DFT results

Crystal, Case, Theory, net spin within the atom's Voronoi cell [electrons], Local s-channel spin population (PAW-sphere projection) [electrons], p-projected spin magnetization within the atom's PAW sphere [electrons], d contribution to the site's PAW-sphere spin magnetisation [electrons]
beta-silicon nitride, "substitutional Fe on the Si site, charge -1, spin 5/2, about Cs symmetry, nucleus: Fe with 4 N at 1.89 to 1.90 Å, part of the defect and with the most spin", HSE, 4.103, 0.017, 0.096, 3.913